Computed values

interstitial N in a stack of amorphous HfO₂ between TiN(111) electrodes with 5.2 extra O per nm² (1.6 Å from the outermost electrode layer at interface 1, areal density 8.6×10¹³ cm⁻²) was studied in r²SCAN (remark: one site in one model; the defect moves or rebonds away from this site; includes a wider rearrangement of the stack; not checked against measurements), where its formation energy at the electrode's Fermi level (against N2 molecules) equals -3.82 eV.